Simulation summary

Ag6InSi (#123), (001) plane strained biaxially by +1%
functional: PBE
density of states N(E) averaged over approximately EF ± 0.2 eV: 0.305 states/eV per atom
ΔE vs. the undeformed cell: 0.442 meV/atom
mean in-plane stress σ∥ (positive = tensile): 0.434 GPa